Computed values

| crystal | case | method | remark | shortest pseudocubic lattice parameter [Å] | intermediate pseudocubic lattice constant [Å] | long-axis lattice parameter of the pseudocubic cell [Å] |
|---|---|---|---|---|---|---|
| monoclinic HfO₂, space group P21/c | in-plane cell vectors of the polar phase's (111) plane scaled by -2% biaxial strain, own orientation of lowest energy | DFT (PBEsol) | not checked against measurements; the monoclinic phase is strongly distorted | 5.019 | 5.140 | 5.343 |